Simulation summary

Within PET-OMat-S (machine-learned potential), tetragonal Cs2Cd2PSb (space group #99) is found to have an average volume per atom of 34.7 Å3/atom. Within HSE06, hexagonal caesium manganese bromide (CsMnBr3) (space group #194) (remark: not the ground state) is found to have a calculated Eg of 3.88 eV.